Simulation summary

With DFT (r2SCAN), we obtain for BaCaAg2TeSF2 in Imm2, no. 44 (remark: doubtful: the cell and its end members may not have kept one structure) an enthalpy of mixing ΔH_mix from the P4mm end members BaCaAg2Te2F2 and BaCaAg2S2F2 of 23.91 meV atom⁻¹.